a near-interface V_Si at SiO2/relaxed Si0.25Ge0.75(001) (1.0 Å into the Si0.25Ge0.75 from interface 1, at a site bonded to 1 Ge + 1 O + 2 Si) was studied in HSE06 hybrid DFT (remark: one site in one model; a nearby site is lower; a lower state of another sort isn't counted; includes a wider rearrangement of the stack; its rebonding leaves an atom further out short of a bond; this method missed its lab check), where its effective correlation energy U (charge +1) equals 0.39 eV and its effective correlation energy U (charge 0) equals 0.60 eV.

Within r2SCAN+rVV10, the band of the Si-O stretch of O bonded to Hf and Si (one mode per cell) at the reacting site after the step O-H* + HfCp2Me2 → O-Hf(C5H5)2Me* + CH4 on hydroxylated (101) face of α-cristobalite SiO2 with 4.9 OH nm⁻² present as single silanols (1.6 nm² cell) (remark: not checked against measurements; the product may have lower forms) is found to have an infrared intensity (per cell, field normal to the surface) of 330 km/mol.

Within r2SCAN ΔSCF on r2SCAN+rVV10 geometries, a C atom (bonded to 2 H and 2 C; one of 2 alike) of intact adsorbed tricarbonyl(1,3-cyclohexadiene)ruthenium on bare Cu(111) (coverage 1.14 per nm²) (remark: not checked against measurements; partly dissociated, with a bond stretched by over 18%; at best metastable, as a reacted form is lower) is found to have an initial-state part of the C 1s shift (relative to C bonded to 2 H and 2 C in gaseous Ru(chd)(CO)3, after adding the adsorbate-free surface's work function) of 0.80 eV.

Within PBEsol on HSE06 geometries, the C-Mg pair (C_N–Mg_Al) in 2H-aluminum nitride (charge -1, spin 1/2, about C3v symmetry, nucleus: N with 4 Al at 1.88 to 1.92 Å, 2.94 Å from the atom with the most spin, mean of 3 alike) is found to have an isotropic ¹⁴N hyperfine coupling a of 5.47 MHz, an axial ¹⁴N hyperfine coupling b (A∥ = a + 2b) of 2.40 MHz, a quadrupole coupling eQVzz/h of ¹⁴N of 0.09 MHz and a net spin on the atom (in its Voronoi cell) of 0.046 electrons.

the gas-phase protolysis Rh(CH2CHCH2)3 + CH3SH → Rh(CH2CHCH2)2(CH3S) + CH3CHCH2 was studied in transition-state theory with Eckart tunneling on PW6B95-D3(BJ)//ωB97X-D3(BJ) (remark: the same calculation in ωB97M-V missed its lab check on rates), where its log10 of the rate constant in cm³ molecule⁻¹ s⁻¹ (100 °C, high-pressure limit) equals -18.0, its log10 of the rate constant in cm³ molecule⁻¹ s⁻¹ (200 °C, high-pressure limit) equals -17.5, its log10 of the rate constant in cm³ molecule⁻¹ s⁻¹ (300 °C, high-pressure limit) equals -17.1 and its log10 of the rate constant in cm³ molecule⁻¹ s⁻¹ (400 °C, high-pressure limit) equals -16.8.

Within RPBE//rev-vdW-DF2, CoH(PF3)4* ⟶ CoH(PF3)3* + PF3* on Co/Si-terminated CoSi(100) with an Cl areal density of 6.4 atoms per nm² (1.56 nm² cell) (remark: the reactant is unbound in this method, so this means little) is found to have an activation barrier from the adsorbed reactant of 1.82 eV.

Within r2SCAN on HSE06 geometries, As on N's site next to Fe on Ga's site in wurtzite GaN in P63mc (charge +2, spin 5/2, about Cs symmetry, nucleus: Ga with 4 N at 1.95 to 1.96 Å, 5.81 Å from the atom with the most spin) (remark: a state with opposed spins is lower; not HSE06's ground state; not a gapped ground state in this method; the isotropic part lacks core polarization; in a test radical the isotropic part was over 25% off the all-electron value) is found to have an isotropic ⁶⁹Ga hyperfine coupling a of -4.72 MHz and an axial ⁶⁹Ga hyperfine coupling b (A∥ = a + 2b) of 0.20 MHz.

An O atom (bonded to 2 In and 2 Ga; to 1 In and 2 Ga without the defect; 3.26 Å from the defect) at an O vacancy holding one H (charge -1; as H on metal; the missing O was bonded to 1 In, 1 Ga and 1 Zn; nearest metals In at 1.9 Å, Ga at 2.0 Å, Zn at 2.4 Å, In at 2.5 Å and Ga at 3.0 Å) in amorphous multicomponent oxide with In, Ga and Zn cations in a mole ratio of 3:2:1 was studied in HSE06 on r2SCAN geometries (remark: such values missed their lab check; a learned potential made the glass; it may ionize in a larger cell; metals trap two of the electrons, and in HSE06 such forms are almost never as stable as charge +1; includes a lasting rearrangement of the glass), where its quadrupole coupling C_Q of ¹⁷O equals 2.37 MHz.

interstitial O near the SiO2/4H-SiC interfaces on both polar faces (0.3 Å into the 4H-SiC from interface 1, the Si face, (0001), of 4H-SiC against SiO2, bonded to 1 C + 1 Si at charge 0, bonded to 2 Si at charge -2) was studied in TASK (remark: one site in one model; the defect moves or rebonds away from this site; its depth differs with its charge; the same calculation in HSE06 missed its lab check), where its transition level above valence band of 4H-SiC (0/-2) equals 1.86 eV.

Within BEEF-vdW on rev-vdW-DF2 geometries, an ordered monolayer of the thiol C18H38S (R-SH → RS* + H*, R = octadecyl, H* on a surface anion) on bare β-Ga2O3(010) (remark: not checked against measurements; the uncoated surface has a lower, rebuilt form; a small difference, which magnifies errors; at one density or more, includes a rearrangement of the surface) is found to have a reaction energy per added molecule (on going from 1.46 to 2.91 per nm², negative if favourable) of -2.5 eV.

N on O's site next to P on Si's site in HfSiO4 in I41/amd (charge -1, spin 1/2, about C1 symmetry, nucleus: P with 3 O at 1.55 to 1.58 Å and 1 N at 1.56 Å, part of the defect, 3.65 Å from the atom with the most spin) was studied in DD-PBE0 on HSE06 geometries (remark: this charge is never the stable one), where its net spin on the atom (in its Voronoi cell) equals 0.010 electrons.

The Ga-O pair (Ga_Si–O_i) in 4H-silicon carbide in P63mc (4H polytype, charge 0, Cs symmetry) was studied in PBEsol at r2SCAN's lattice, where its bond length O-C (at the defect) equals 1.360 Å.